With DFT (r2SCAN), we obtain for the 90° Shockley partial in AlAs [F-43m] (Burgers vector 1/6⟨112⟩, line along ⟨110⟩, glide plane (111), core structure: glide set, with the single-period reconstruction, dipole array with cores 20 Å apart) (remark: not checked against measurements; the cell has little or no gap, so it may not be converged) a shortest Al-As bond length at the Al core of 2.42 Å, a max. Al-As bond length, Al core of 2.55 Å and a length of the Al-Al bond at the Al dislocation core of 2.68 Å.